First-principles data

compound, symmetry, functional, result, measured
ordered AgGaSe1.5S0.5, "C2, No. 5", GGA-PBEsol, volume 23.3 Å³/atom, -
perovskite KMgF3, "Pm-3m, No. 221", r²SCAN, a-axis lattice constant 3.981 Å, "a = 3.973 Å (perovskite, pseudocubic one-formula cell)"